r²SCAN+rVV10 run on clean W(110), surface W atom (bonded to 10 W, and to F of the adsorbate; 0.1 Å above the adsorbate-free surface's top heavy atom; one of 2 alike) beside adsorbed atomic F, 0.88 nm⁻² coverage finished: smallest bond length d(W–W) = 2.70 Å, W-W bond length (max) = 3.21 Å, d(W–F_ads) = 2.13 Å